With r²SCAN+rVV10 and r²SCAN, we obtain for AlGaCu₂Te₄ (space group I4̄2m, no. 121) (remark: signs depend on the cell's orientation) a piezoelectric strain coefficient (d14) of 1.9 pC/N and a piezoelectric strain coefficient (d36) of 2.1 pC/N.